First-principles data

| Compound | Case | Method | Remark | Log10 of the uptake rate on Mo(110) over that on ZnO (250 °C) | Log10 of the uptake rate on Mo(110) over that on ZnO (400 °C) | Log10 of the uptake rate on Mo(110) over that on ZnO (550 °C) |
|---|---|---|---|---|---|---|
| bare Mo(110) versus hydroxylated wurtzite ZnO(0001), with 5.6 bridging OH per nm² | initial uptake of MoF6 with no inhibitor, precursor partial pressure 10 Pa | transition-state theory on optB88-vdW//r2SCAN+rVV10 (no better than guessing on published processes) | r2SCAN+rVV10 missed its lab check on sticking probabilities; first steps on ideal surfaces, not a film's selectivity; this approach missed its lab check on selectivity; uptake on Mo(110) may be too high; uptake on ZnO may be too high | 0.0 | 0.0 | 0.0 |